Simulation summary

LiNiSO4F (P-1), neutral Ni vacancy (site 2 of 2), 32-atom cell / PBEsol+U / total spin magnetic moment of the cell: 4 μ_B / highest spin magnetic moment among all atomic sites: 2.031 μ_B